Simulation summary

r2SCAN+rVV10 run on L12 LuAl3 (space group Pm-3m) finished: calculated density = 5.95 g/cm3, decomposition energy ΔEd (compound minus competing phases) = -45 meV per atom, cohesive energy of the solid = 4.41 eV/atom, DOS(EF) = 0.27 per eV per atom
r2SCAN+rVV10 run on BiAsTe2Se (space group R3m) finished: calculated density = 6.94 g/cm3, decomposition energy ΔEd (compound minus competing phases) = 38 meV per atom, cohesive energy of the solid = 2.82 eV/atom
r2SCAN+rVV10 run on HgGaAlSe4 (space group I-4) finished: calculated density = 5.76 g/cm3, decomposition energy ΔEd (compound minus competing phases) = 18 meV per atom, cohesive energy of the solid = 3.31 eV/atom
r2SCAN+rVV10 run on Ba5CdSb2 (space group I4/mcm) finished: calculated density = 5.44 g/cm3, decomposition energy ΔEd (compound minus competing phases) = 54 meV per atom, cohesive energy of the solid = 3.13 eV/atom, DOS(EF) = 0.46 per eV per atom
PBEsol run on CeZr2O6 (space group Pca21) finished: calculated density = 6.46 g/cm3
r²SCAN run on CaLaTc4Si4 (space group P4/nmm) finished: calculated density = 6.32 g/cm3, decomposition energy ΔEd (compound minus competing phases) = 26 meV per atom, cohesive energy of the solid = 5.53 eV/atom, DOS(EF) = 0.68 per eV per atom
r2SCAN+rVV10 run on SiS2 (silicon(IV) sulfide) (space group P21/c) finished: calculated density = 2.23 g/cm3, decomposition energy ΔEd (compound minus competing phases) = -460 meV per atom, cohesive energy of the solid = 4.41 eV/atom [experiment: SiS2 (Ibam): density 2020 kg/m³ (298 K), cohesive energy 4.21 eV per atom (heats of formation)]
r2SCAN+rVV10 run on KBa2Cu3P3 (space group P-6m2) finished: calculated density = 4.84 g/cm3, decomposition energy ΔEd (compound minus competing phases) = 30 meV per atom, cohesive energy of the solid = 3.87 eV/atom, DOS(EF) = 0.21 per eV per atom